DFT results

formula & space group & functional & remark & magnetization M [μ_B/atom] \\
\hline
CaV2O6 & C2/m & DFT-HSE06 & - & 0.00 \\
Li$_{4}$CaP$_{2}$ & R-3m, No. 166 & DFT-r2SCAN & - & 0.00 \\
Hf$_{8}$Ti$_{15}$OsO$_{48}$ & P1, No. 1 & DFT-r2SCAN & the magnetic order is undecided & 0.03 \\
Ba$_{4}$PtSn$_{11}$O$_{16}$ & Pm, No. 6 & DFT-r2SCAN & - & 0.00 \\
scheelite-type LiGdMo$_{2}$O$_{8}$ & I-4, No. 82 & DFT-r2SCAN & the magnetic order is undecided & 0.58 \\
Nb$_{3}$Mo$_{2}$Ru & Cmmm, No. 65 & DFT-r2SCAN & - & 0.00 \\
Cu$_{72}$AuSi$_{23}$ & P-6m2, No. 187 & DFT-r2SCAN & - & 0.00 \\
SbTe$_{2}$ & C2/m, No. 12 & optB86b-vdW & - & 0.00 \\
Fe$_{2}$Co$_{3}$Al & Cmmm, No. 65 & DFT-r2SCAN & - & 1.67 \\
CoNi6Al & Fm-3m & DFT-r2SCAN & - & 0.67 \\
Y$_{3}$P$_{2}$Te & P-3m1, No. 164 & DFT-r2SCAN & - & 0.00 \\
Ac$_{2}$HgCd & Fm-3m, No. 225 & DFT-r2SCAN & the magnetic order is undecided & 0.10 \\
BaSn$_{2}$O$_{3}$ & C2/c, No. 15 & DFT-HSE06 & - & 0.00 \\
LiH$_{9}$C$_{5}$O$_{2}$ & P2$_{1}$/c, No. 14 & r2SCAN+rVV10 & - & 0.00 \\
AcAu$_{3}$Ge & I4mm, No. 107 & DFT-r2SCAN & - & 0.00 \\
OsVTe$_{3}$ & P2$_{1}$/m, No. 11 & r2SCAN+rVV10 & - & 0.00 \\
ThMg$_{16}$Al$_{12}$ & I-43m, No. 217 & DFT-r2SCAN & - & 0.00 \\
MoO$_{3}$ & Ama2, No. 40 & r2SCAN+U & - & 0.00 \\
KRu$_{2}$P$_{2}$ & I4/mmm, No. 139 & DFT-r2SCAN & - & 0.00 \\
La$_{4}$Ag$_{3}$Ga & P4/mmm, No. 123 & DFT-r2SCAN & the magnetic order is undecided & 0.04 \\
olivine-type LiScSiO$_{4}$ & - & DFT-r2SCAN & - & 0.00 \\
InSbS$_{4}$ & P2/m, No. 10 & rev-vdW-DF2 & - & 0.00 \\
Gd$_{2}$WO$_{6}$ & P2$_{1}$2$_{1}$2$_{1}$, No. 19 & DFT-r2SCAN & the magnetic order is undecided & 0.00 \\
Ra$_{3}$LaMn$_{2}$O$_{8}$ & Amm2, No. 38 & DFT-r2SCAN & the magnetic order is undecided & 0.50 \\